DFT results

compound; symmetry; system; theory; theoretical band gap [eV]
NbVRuC; No. 187; -; SCAN+rVV10; 0.0
LaPt2Cd2; No. 139; in the unit cell of LaPt2Sn2; PBEsol; 0.0